DFT results

Within HSE06, Sc3CoPb3Ge2 (space group No. 189) is found to have a density of states N(E) averaged over approximately EF ± 0.2 eV of 0.547 states/eV per atom, an electron spin polarization in an energy window around EF of -4.95 % and a largest atomic spin magnetic moment of 1.816 μ_B.
Within HISS, Ag2AuSb4 (space group C2/m) (-1% biaxial strain in the (001) plane) is found to have a density of states N(E) averaged over approximately EF ± 0.2 eV of 0.439 states/eV per atom.
Within PBEsol, CeGd2In3 (space group No. 123) is found to have a density of states N(E) averaged over approximately EF ± 0.2 eV of 1.536 states/eV per atom, an electron spin polarization in an energy window around EF of 44.07 %, a largest atomic spin magnetic moment of 6.955 μ_B, a G_VRH of 30.62 GPa, a Hill-averaged Young's modulus of 77.89 GPa and a second-order elastic constant C11 of 67.57 GPa.
WNi7 (space group No. 225) (+2.4% uniaxial strain along [111]) was studied in r2SCAN, where its density of states N(E) averaged over approximately EF ± 0.2 eV equals 0.769 states/eV per atom and its electron spin polarization in an energy window around EF equals -39.13 %.